Computed values

Compound; Space group; System; Method; Result
Li2ScBi; Fm-3m; -; DFT-PBEsol; "theoretical density 5.76 g/cm^3; Fermi-level density of states 0.98 per eV per atom"
Th3Be2Si3H; P-62m; -; phonons alone in PBEsol, at 300 K; electron mean free path λ (300 K) 5.2 nm
BaSn(BO3)2; R-3, No. 148; -; r2SCAN, of the electrons alone, at long wavelengths; "birefringence 0.104; refractive index (RI) 1.748"
CdI2-type HfS2; -; -; r2SCAN+rVV10; averaged effective mass of the heavier carrier type (electron or hole) 0.79 m_e
ZnNiTe; F-43m, No. 216; -; r2SCAN+rVV10, for the best-conducting or the mean polarisation; Epl of the lowest plasmon mode (best-conducting or average polarization) 17.16 eV
SiHCl; Pnma, No. 62; -; DFT-HSE06; theoretical minimum direct energy gap 3.39 eV
Ti2GeO6; C2/m, No. 12; temperature: 300; Boltzmann equation in PET-MAD (on a structure that the potential relaxed and DFT didn't); "isotropic average of the lattice thermal conductivity κl at room temperature from MLP-based BTE calculations 10.00 W/mK; κL along the highest-κL direction (BTE, MLIP, 300 K) 14.50 W/mK; Boltzmann-transport lattice thermal conductivity κl along the poorest-conducting direction at room temperature from a machine-learned force field 7.00 W/mK; κL anisotropy (max/min) at room temperature from the phonon BTE with an ML potential 2.07; isotropic average of κl at room temperature in the absence of isotopic disorder (MLFF-based Boltzmann transport calculation) 10.10 W/mK; phonon ⟨Γ/ω⟩ at room temperature (MLIP, BTE) 3.0 %"
TlPbBiF6; P3m1, No. 156; -; r2SCAN+rVV10; enthalpy of formation -2.42 eV atom⁻¹
gamma-LiFeO2; -; -; DFT-r2SCAN; cell volume per atom 8.9 Å³ per atom
wolframite-type MgWO4; P2/c, No. 13; -; Boltzmann equation in r2SCAN; "fractional contribution of intermode tunnelling to κph at room temperature from the phonon Boltzmann equation in r2SCAN 5 %; directionally averaged lattice contribution to the thermal conductivity at room temperature (DFT, r2SCAN) 7.5 W/mK; max/min LTC anisotropy at room temperature (DFT-r2SCAN + BTE) 1.94; smallest eigenvalue of the κL tensor at room temperature (r2SCAN-BTE) 5.30 W/mK; ⟨Γ/ω⟩ (phonon BTE, r2SCAN, 300 K) 1.6 %"
Pd3PbH; Pm-3m, No. 221; -; DFT-r2SCAN; net spin moment 0.00 μB per atom
AgBe2Zn2P3; R-3m; -; DFT-r2SCAN; enthalpy of formation -0.16 eV atom⁻¹